DFT results

With r2SCAN with HSE06 band edges, we obtain for Sc on Ga's site in wurtzite GaN (P63mc) (with the pure elements as reservoirs) (remark: not checked against measurements) a formation energy for E$_{F}$ in the middle of the band gap of -1.97 eV and a favoured charge state with the Fermi energy at the middle of the band gap of 0.00 e.
Calculations on the S$_{\mathrm{O}}$ defect in YAG (yttrium aluminium garnet) (Ia$\bar{3}$d) (Δμ$_{i}$ = 0 for all elements, relative to the elemental phases) with rev-vdW-DF2 with HSE06 band edges (remark: not checked against measurements) yield a formation energy for E$_{F}$ in the middle of the band gap of 5.29 eV and a favoured charge state with the Fermi energy at the middle of the band gap of 0.00 e.
Calculations on the Zn$_{\mathrm{Si}}$ defect in alpha-trisilicon tetranitride (P31c) (Wyckoff 6c, CN = 4 (N), d$_{avg}$ = 1.73 Å, μ$_{i}$ = μ$_{i}$(elemental phase)) with HSE06 hybrid DFT (remark: not checked against measurements) yield a formation energy for E$_{F}$ in the middle of the band gap of 3.25 eV, a favoured charge state with the Fermi energy at the middle of the band gap of -2 e, an E$_{form}$ at the VBM (q = 0) of 7.03 eV, an E$_{form}$ at the VBM (q = -1) of 7.83 eV and an E$_{form}$ at the VBM (q = -2) of 9.38 eV.
Calculations on the Ar$_{\mathrm{i}}$ defect in B-ditantalum pentoxide (C2/c) (Δμ$_{i}$ = 0 for all elements, relative to the elemental phases) with HSE06 hybrid DFT (remark: a lower state may be missing; not checked against measurements) yield a formation energy for E$_{F}$ in the middle of the band gap of 5.10 eV, a favoured charge state with the Fermi energy at the middle of the band gap of 0.00 e and an E$_{form}$ at the VBM (q = 0) of 5.10 eV.
Calculations on the S$_{\mathrm{O}}$ defect in trigonal yttrium oxide fluoride (best-case growth conditions for incorporation, μ_S = -4.06 eV and μ_O = -6.29 eV with the elemental standard states as zero) with r2SCAN with HSE06 band edges (remark: not checked against measurements) yield a formation energy for E$_{F}$ in the middle of the band gap of 2.48 eV.
With rev-vdW-DF2 with HSE06 band edges, we obtain for the Gd$_{\mathrm{W}}$ defect in tungstia (P2$_{1}$/c) (Δμ$_{i}$ = 0 for all elements, relative to the elemental phases) (remark: the guest's 4f shell is frozen; not checked against measurements) a formation energy for E$_{F}$ in the middle of the band gap of 2.73 eV and a favoured charge state with the Fermi energy at the middle of the band gap of -3 e.
Calculations on the K$_{\mathrm{Si}}$ defect in 3C-carborundum (F$\bar{4}$3m) (Δμ$_{i}$ = 0 for all elements, relative to the elemental phases) with r2SCAN with HSE06 band edges (remark: not converged with the cell's size; not checked against measurements) yield a formation energy for E$_{F}$ in the middle of the band gap of 9.35 eV and a favoured charge state with the Fermi energy at the middle of the band gap of 1 e.
Calculations on the B$_{\mathrm{i}}$ defect in trigonal tellurium (P3$_{1}$21) (Δμ$_{i}$ = 0 for all elements, relative to the elemental phases) with rev-vdW-DF2 with HSE06 band edges (remark: an unsure finite-size correction; a lower state may be missing; not checked against measurements) yield a formation energy for E$_{F}$ in the middle of the band gap of 2.29 eV and a favoured charge state with the Fermi energy at the middle of the band gap of 1 e.
With HSE06 hybrid DFT, we obtain for the Zn$_{\mathrm{In}}$ defect in w-indium mononitride (Δμ$_{i}$ = 0 for all elements, relative to the elemental phases) (remark: an unsure finite-size correction; not checked against measurements) a formation energy for E$_{F}$ in the middle of the band gap of 1.79 eV, a favoured charge state with the Fermi energy at the middle of the band gap of -1 e, an E$_{form}$ at the VBM (q = 0) of 1.85 eV and an E$_{form}$ at the VBM (q = -1) of 2.13 eV.
Calculations on the Ga$_{\mathrm{Al}}$ defect in wurtzite aluminium nitride (P6$_{3}$mc) (Δμ$_{i}$ = 0 for all elements, relative to the elemental phases) with rev-vdW-DF2 with HSE06 band edges (remark: not checked against measurements) yield a formation energy for E$_{F}$ in the middle of the band gap of 2.01 eV and a favoured charge state with the Fermi energy at the middle of the band gap of 0.00 e.
Calculations on Na on Ge's site in diamond-cubic Ge (Fd-3m) (with the pure elements as reservoirs) with rev-vdW-DF2 with HSE06 band edges (remark: an unsure finite-size correction; not checked against measurements) yield a formation energy for E$_{F}$ in the middle of the band gap of 1.92 eV and a favoured charge state with the Fermi energy at the middle of the band gap of -1 e.
Calculations on the Pb$_{\mathrm{Hf}}$ defect in monoclinic hafnium(IV) oxide (Δμ$_{i}$ = 0 for all elements, relative to the elemental phases) with rev-vdW-DF2 with HSE06 band edges (remark: not checked against measurements) yield a formation energy for E$_{F}$ in the middle of the band gap of 8.69 eV and a favoured charge state with the Fermi energy at the middle of the band gap of 0.00 e.
Calculations on the P$_{\mathrm{Se}}$ defect in 2H-molybdenum(IV) selenide (Δμ$_{i}$ = 0 for all elements, relative to the elemental phases) with HSE06 hybrid DFT (remark: not checked against measurements) yield a formation energy for E$_{F}$ in the middle of the band gap of 0.91 eV, a favoured charge state with the Fermi energy at the middle of the band gap of -1 e, an E$_{form}$ at the VBM (q = 0) of 1.36 eV and an E$_{form}$ at the VBM (q = -1) of 1.62 eV.
With r2SCAN+rVV10 with HSE06 band edges, we obtain for the Cl$_{\mathrm{i}}$ defect in Ge$_{4}$Se$_{3}$S (P$\bar{1}$) (ordered alloy, elemental reference states for all atomic chemical potentials) (remark: a lower state may be missing; not converged with the cell's size; not checked against measurements) a formation energy for E$_{F}$ in the middle of the band gap of -0.05 eV and a favoured charge state with the Fermi energy at the middle of the band gap of -1 e.
With rev-vdW-DF2 with HSE06 band edges, we obtain for the Zn$_{\mathrm{Al}}$ defect in CuAu-ordered GaAlAs$_{2}$ (P$\bar{4}$m2) (ordered alloy, elemental reference states for all atomic chemical potentials) (remark: not checked against measurements) a formation energy for E$_{F}$ in the middle of the band gap of 0.68 eV and a favoured charge state with the Fermi energy at the middle of the band gap of -1 e.
With rev-vdW-DF2 with HSE06 band edges, we obtain for the B$_{\mathrm{O}}$ defect in ferroelectric lithium metaniobate (R3c) (Δμ$_{i}$ = 0 for all elements, relative to the elemental phases) (remark: an unsure finite-size correction; not checked against measurements) a formation energy for E$_{F}$ in the middle of the band gap of -0.18 eV and a favoured charge state with the Fermi energy at the middle of the band gap of 5 e.
With HSE06 hybrid DFT, we obtain for the B$_{\mathrm{Ga}}$ defect in GaAl$_{7}$N$_{8}$ (Cm) (ordered alloy, elemental reference states for all atomic chemical potentials) (remark: not checked against measurements) a formation energy for E$_{F}$ in the middle of the band gap of 0.54 eV, a favoured charge state with the Fermi energy at the middle of the band gap of 0.00 e and an E$_{form}$ at the VBM (q = 0) of 0.54 eV.
Calculations on the Re$_{\mathrm{Ga}}$ defect in zinc-blende gallium monoarsenide (Δμ$_{i}$ = 0 for all elements, relative to the elemental phases) with r2SCAN with HSE06 band edges (remark: not checked against measurements) yield a formation energy for E$_{F}$ in the middle of the band gap of 3.12 eV and a favoured charge state with the Fermi energy at the middle of the band gap of 0.00 e.
Calculations on the Sn$_{\mathrm{Se}}$ defect in diarsenic triselenide (C2/m) (Wyckoff position 4i, 3-fold coordinated by As at 2.64 Å on average, Δμ$_{i}$ = 0 for all elements (elemental references)) with HSE06 hybrid DFT (remark: not checked against measurements) yield a formation energy for E$_{F}$ in the middle of the band gap of 1.00 eV, a favoured charge state with the Fermi energy at the middle of the band gap of 0.00 e, an E$_{form}$ at the VBM (q = 0) of 1.00 eV and an E$_{form}$ at the VBM (q = -2) of 2.41 eV.
With r2SCAN with HSE06 band edges, we obtain for the Ge$_{\mathrm{B}}$ defect in Al$_{7}$BN$_{8}$ (Cm) (ordered alloy, elemental reference states for all atomic chemical potentials) (remark: not checked against measurements) a formation energy for E$_{F}$ in the middle of the band gap of 0.24 eV and a favoured charge state with the Fermi energy at the middle of the band gap of 1 e.
With rev-vdW-DF2 with HSE06 band edges, we obtain for the In$_{\mathrm{Ca}}$ defect in cubic calcium difluoride (Δμ$_{i}$ = 0 for all elements, relative to the elemental phases) (remark: not checked against measurements) a formation energy for E$_{F}$ in the middle of the band gap of 5.12 eV and a favoured charge state with the Fermi energy at the middle of the band gap of 1 e.
Calculations on Sb on Mo's site in 2H-MoS2 (P63/mmc) (with the pure elements as reservoirs) with rev-vdW-DF2 with HSE06 band edges (remark: not checked against measurements) yield a formation energy for E$_{F}$ in the middle of the band gap of 5.07 eV and a favoured charge state with the Fermi energy at the middle of the band gap of -1 e.
Calculations on the Fe$_{\mathrm{Al}}$ defect in zinc-blende aluminium antimonide (Δμ$_{i}$ = 0 for all elements, relative to the elemental phases) with HSE06 hybrid DFT (remark: a hybrid suits this metal reservoir poorly; not checked against measurements) yield a formation energy for E$_{F}$ in the middle of the band gap of 0.95 eV, a favoured charge state with the Fermi energy at the middle of the band gap of -1 e, an E$_{form}$ at the VBM (q = 0) of 1.52 eV and an E$_{form}$ at the VBM (q = -1) of 1.83 eV.
Calculations on the C$_{\mathrm{i}}$ defect in cubic scandium sesquioxide (Ia$\bar{3}$) (Δμ$_{i}$ = 0 for all elements, relative to the elemental phases) with HSE06 hybrid DFT (remark: a lower state may be missing; not checked against measurements) yield a formation energy for E$_{F}$ in the middle of the band gap of 4.62 eV, a favoured charge state with the Fermi energy at the middle of the band gap of 2 e, an E$_{form}$ at the VBM (q = +4) of -6.62 eV, an E$_{form}$ at the VBM (q = +2) of -1.10 eV, an E$_{form}$ at the VBM (q = +1) of 2.25 eV and an E$_{form}$ at the VBM (q = 0) of 6.07 eV.